First-principles data

Calculations on a neutral lanthanum vacancy (V_{La}) in intermetallic LaRuPd2Al4 (R-3m) (32-atom cell, μ_i = μ_i(pure element)) with PET-OMat-S (machine-learned potential) yield a formation energy of 3.4 eV. Calculations on a neutral tellurium vacancy (V_{Te}) (site 3 of 4) in cadmium zinc telluride (CdZn5Te6) (R3) (24-atom cell, μ_i = μ_i(pure element)) with LDA (remark: doubtful: it includes the strain energy of another functional's geometry) yield a formation energy of 3.4 eV.